Calculated properties

We ran hybrid DFT (HSE06) on F6SbTl (space group C2) and found that its computed band gap is 5.5 eV.
When AlBS3 (space group Cc) is calculated with HSEsol, the computed band gap is 3.2 eV.